Q: What does DFT (r2SCAN) give for Zr₄Pt₂NiPd in P1?
A: The mean atomic volume is 18.5 Å³/atom.

Q: What does hybrid DFT (HSE06) give for Al₃B₂As₅ in I4̄m2?
A: The mean atomic volume is 18.9 Å³/atom.